Computed values

Compound, Symmetry, Functional, Energy of formation [eV/atom]
Ga6Mg5Sc, Immm, r2SCAN, -0.23
PuSrRb2Br8, P2/m, r2SCAN+rVV10, -1.88
MgCa2F6, P4_2/mnm, r2SCAN, -4.04
FrKTe, Pnma, r2SCAN+rVV10, -1.23
Ti6CO2, Pnnm, r2SCAN, -1.56
Mg4Co, Ibam, r2SCAN, 0.09
ZrNiTeO6, P-31c, r2SCAN+U, -1.95
MoCrCo2, P4/mmm, r2SCAN, 0.20
FeNb5, Cmmm, r2SCAN, 0.05
Au2Cs3Br11, P2_1/c, r2SCAN+rVV10, -0.95
cesium zinc phosphate (CsZnPO4), Pnma, r2SCAN, -2.30
SnPdIrSc, F-43m, r2SCAN, -0.78